Task: estimate the HISS result for CuZnAlSe3 (space group Cm).
Answer: computed energy band gap 2.32 eV

Q: What does DFT-HSE06 give for intermetallic NbMo (space group Cmm2)?
A: The computed energy band gap is 0.00 eV.

Q: What does HSEsol give for the lanthanum rhodium germanide La$_{2}$Rh$_{3}$Ge (space group R$\bar{3}$m) ((0001) in-plane biaxial strain of -3%)?
A: The computed energy band gap is 0.00 eV.

Q: What does DFT-PBEsol give for Cd2SSe (space group Pmm2)?
A: The computed energy band gap is 0.68 eV.

Q: What does DFT (LDA) give for intermetallic SrPt$_{2}$Ag$_{3}$ (space group P6/mmm)?
A: The computed energy band gap is 0.00 eV.

Q: What does rSCAN give for the zinc gallium indium oxide Zn$_{2}$Ga$_{3}$InO$_{8}$ (space group R$\bar{3}$m)?
A: The computed energy band gap is 2.64 eV.

Q: What does DFT-HSE06 give for SnCsTe$_{2}$S (space group P1)?
A: The computed energy band gap is 1.40 eV.

Task: estimate the DFT-HSE06 result for intermetallic CuNi$_{4}$Al$_{5}$ (space group P4/mmm).
Answer: computed energy band gap 0.00 eV